{"formula": "K2OsBr6", "sg": "Fm-3m", "xc": "GGA-PBEsol", "spin polarisation near the Fermi level [%]": -61.99, "largest spin moment on one atom [μB]": 1.287}